We ran DFT (r2SCAN) on intermetallic Mn5Al6 (space group Immm, orthorhombic) and found that its modulus of elasticity in shear is 75 GPa and its E is 181 GPa.
We ran DFT (r2SCAN) on HgCu2SiTe3Se (space group Cm, monoclinic) and found that its modulus of elasticity in shear is 24 GPa and its E is 63 GPa.
We ran DFT (PBEsol) on HfIrGa (space group P-62m) and found that its modulus of elasticity in shear is 84 GPa and its E is 220 GPa.
When indium gallium tin telluride (InGaSnTe) (space group Cc, monoclinic) is calculated with r2SCAN+rVV10, the modulus of elasticity in shear is 21 GPa and the E is 54 GPa.
We ran DFT (r2SCAN) on hafnium tantalum silicide (HfTaSi) (space group Fmmm, orthorhombic) and found that its modulus of elasticity in shear is 127 GPa and its E is 309 GPa.
When lanthanum vanadium oxide (La3VO6) (space group Cmc21, orthorhombic) is calculated with r2SCAN+U, the modulus of elasticity in shear is 45 GPa and the E is 120 GPa.
When Ga2AlSb3 (space group I-4m2) is calculated with DFT (r2SCAN), the modulus of elasticity in shear is 34 GPa and the E is 84 GPa.
When Lu2GeTe (space group R-3m, rhombohedral) is calculated with r2SCAN+rVV10, the modulus of elasticity in shear is 48 GPa and the E is 118 GPa.
We ran DFT (r2SCAN) on Ti3AlN2 MAX phase and found that its modulus of elasticity in shear is 137 GPa and its E is 332 GPa.
When intermetallic MnCuGa (space group P63/mmc, hexagonal) is calculated with DFT (r2SCAN), the modulus of elasticity in shear is 67 GPa and the E is 169 GPa.
We ran DFT (r2SCAN) on gallium aluminum oxide (Ga2Al4O9) (space group C2/m, monoclinic) and found that its modulus of elasticity in shear is 101 GPa and its E is 259 GPa.
When calcium lutetium oxide (CaLu2O4) (space group Pnma, orthorhombic) is calculated with DFT (r2SCAN), the modulus of elasticity in shear is 75 GPa and the E is 187 GPa.